Within scalar-relativistic r2SCAN, an isolated pair of neutral He and Li atoms (lowest electronic state found, positive if the Li end is positive) is found to have a dipole moment (0.05 Å apart) of 0.00 D, a dipole moment (0.07 Å apart) of 0.01 D, a dipole moment (0.1 Å apart) of 0.03 D, a dipole moment (0.125 Å apart) of 0.09 D, a dipole moment (0.15 Å apart) of 0.22 D and a dipole moment (0.2 Å apart) of 1.09 D.